The (110) surface of ScFeAl2 in P4/mmm (4.1 Å film) was studied in r2SCAN+rVV10, where its total magnetic moment per atom equals 0.52 μB/atom.